Crystal & Method & Ti-F distance to the leaving ligand in the reactant [Å] & Total Wiberg-Mayer bond order to the leaving ligand & Relaxed force constant of the bond that breaks [N/m] & Bader charge on the leaving ligand in the reactant [e] & Electronic dissociation energy to unrelaxed fragments [kJ/mol] \\
\hline
gas-phase reaction TiF(NMe2)3 → Ti(NMe2)3 + F & PBE0-D3(BJ) & 1.807 & 0.71 & 344 & -0.72 & 642 \\